## rhombohedral perovskite KNbO₃, +2% uniaxial strain along [0001]
GGA-PBEsol results
calculated smallest direct gap: 3.376 eV